Computed values

| Formula | Space group | System | Functional | Result |
|---|---|---|---|---|
| cubic AlCoO3 | Pm-3m | - | GGA-PBEsol | density of states N(E) averaged over approximately EF ± 0.2 eV 0.734 states/eV per atom; spin polarization ratio near the Fermi energy -62.09 %; maximum local spin moment 0.681 Bohr magnetons |
| LaBi2RuO6 | R3 | - | SCAN | density of states N(E) averaged over approximately EF ± 0.2 eV 0.374 states/eV per atom; spin polarization ratio near the Fermi energy -99.97 %; maximum local spin moment 0.795 Bohr magnetons |
| LuNbSe4 | - | free-standing 2D crystal, +1.5% uniaxial strain in its plane, at right angles to a shortest lattice vector, other dimensions held | GGA-PBEsol | density of states N(E) averaged over approximately EF ± 0.2 eV 0.151 states/eV per atom; strain energy 1.745 meV atom⁻¹; 2D uniaxial stress σ (positive in tension) 0.873 N/m |
| B1 lanthanum monosulphide | - | at 1 GPa | PBEsol+SOC | density of states N(E) averaged over approximately EF ± 0.2 eV 0.581 states/eV per atom; Fermi velocity averaged over the Fermi surface 6.830 10⁵ m/s |